At the rev-vdW-DF2 level, Nb single atom + V_S(top) + V_S(bottom), same column, in free-standing 1H-NbS2 monolayer (adatom binding site, substrate supercell of 46 atoms) shows an E_vac − EF on the atom's side of 5.78 eV.